Calculated properties

The etch step (*O)3GeF + HF(g) → (*O)2GeF2 + *OH (HF breaking the Ge-O back bond; Ge in place of the reacting Si atom) on hydroxylated (101) face of α-cristobalite (SiO2) bearing 4.9 Q³ silanols per nm² (in-plane cell area of 1.63 nm²) was studied in r2SCAN+rVV10, where its highest occupied level of the slab relative to the vacuum level before reaction equals -8.28 eV, its energy of the lowest unoccupied state of the initial slab, referenced to vacuum equals -1.99 eV and its difference in outward supercell dipole between the transition state and the starting surface (TS minus surface) equals -0.12 e Å.